DFT results

## a free-standing (0001) film of 3 cation layers cut from wurtzite (P63mc) AlN, 2×2 cell, with 1 × (N³⁻ added on the positive face and N³⁻ taken off on the negative face) per 33 Å² cell
r²SCAN+rVV10 results
remark: not checked against measurements
average bond length of 3-fold coordinated N at the negative polar surface: 1.79 Å
Bader charge averaged over N atoms bound to 3 cations on the face with negative polarization charge: -2.31 e

## Pca2_1 ZrO2 (011) slab in vacuum (8 cation layers), c as polar axis, both surfaces N-substituted, each with 1 × 2 N replacing 1 × 3 O per 38 Å²
r²SCAN+rVV10 results
remark: not checked against measurements; it may have no barrier to the lower form; only metastable
avg. N bond length (N CN = 3, positive polar face): 2.15 Å
average Bader charge on N atoms bonded to 3 cations at the positively polarized surface: -1.75 e
avg. O bond length (O CN = 3, positive polar face): 2.12 Å
average Bader charge on O atoms bonded to 3 cations at the positively polarized surface: -1.32 e